First-principles data

When BiScO3/BiAl0.5Lu0.5O3 on BiAl0.5Lu0.5O3(001) is calculated with a dielectric-dependent hybrid+SOC, the valence band offset (first layer relative to the second layer) is 0.249 eV, the theoretical E_g(first layer) is 3.555 eV and the theoretical E_g(second layer) is 3.542 eV.
We ran HSE06+SOC on the interface of In0.5625Al0.4375As0.4375Sb0.5625 with In0.1875Al0.8125As0.4375Sb0.5625, strained to InAs (001) and found that its valence band offset (first layer relative to the second layer) is 0.184 eV and its theoretical E_g(first layer) is 0.880 eV.
We ran HSE06+SOC on the interface of CdS0.375Se0.625 with In0.3125Ga0.6875P0.125Sb0.875, strained to InAs (110) and found that its valence band offset (first layer relative to the second layer) is -1.649 eV, its theoretical E_g(first layer) is 1.527 eV and its theoretical E_g(second layer) is 0.426 eV.
We ran HSE06+SOC on the interface of In0.25Al0.75As0.375P0.625 with Ge, strained to GaAs (110) and found that its valence band offset (first layer relative to the second layer) is -1.283 eV, its theoretical E_g(first layer) is 2.006 eV and its theoretical E_g(second layer) is 0.711 eV.